{"compound": "Al2TeO6", "space_group": "P-421m", "method": "PBEsol+D3", "remark": "doubtful: it includes the strain energy of another functional's geometry", "E − E(P42/mnm ordering) [meV per atom]": 199.7}
{"compound": "orthorhombic MgSb₂O₆", "space_group": "Cmmm", "method": "PBE", "E − E(P42/mnm ordering) [meV per atom]": 65.08}